DFT results

Crystal, Space group, Case, Functional, Substitution energy [eV]
Co₃NiGeSi₃, No. 146, "Ga substituting for Ge, substituted fraction x = 1/4", PBEsol, -0.52